DFT results

Compound	Symmetry	Case	Method	Remark	Result
RbLiZrF6 (rubidium lithium zirconium fluoride)	P312	-	evGW@r2SCAN	-	calculated energy band gap 12.55 eV
HfCu2 intermetallic	P6/mmm	-	GGA-PBEsol	-	volume 14.6 Å³ per atom
PdSbAs	Pmn2_1	-	r2SCAN-L	-	electronic density of states near the Fermi level (within about 0.2 eV) 0.408 states/eV per atom
Ti2RhAl8 intermetallic	P4/mmm	-	HSE	-	calculated energy band gap 0.00 eV
RbMgBiBr6 (rubidium magnesium bismuth bromide)	P312	-	HLE17	doubtful	directionally averaged hole effective mass (harmonic mean) 7.283 m0
CaO2 (calcium dioxide)	Immm	-	HSE	without LO-TO splitting	top zone-centre optical mode 962 cm⁻¹
ordered ZnS0.75Te0.25	R3m	-	HISS+SOC	-	volume 21.7 Å³ per atom
HfMoSn2S8 (hafnium molybdenum tin sulfide)	C2/m	at 1 GPa	GGA-PBEsol	-	electronic density of states near the Fermi level (within about 0.4 eV) 0.445 states/eV per atom